clean (-111)-oriented monoclinic HfO2 surface, surface Hf atom (bonded to 6 O, and to F of the adsorbate; 1.1 Å below the adsorbate-free surface's top heavy atom) beside intact adsorbed ClF3, 0.76 nm⁻² coverage by r²SCAN ΔSCF on r²SCAN+rVV10 geometries (remark: its lab check passed, but had no case like this; its calibration, in a metal, may not carry over; at best metastable, as a reacted form is lower; less sure for a transition metal in a compound) → core-level Hf 4f7/2 binding energy (from the vacuum level of the adsorbate-free surface, calibrated to one measured line) 21.85 eV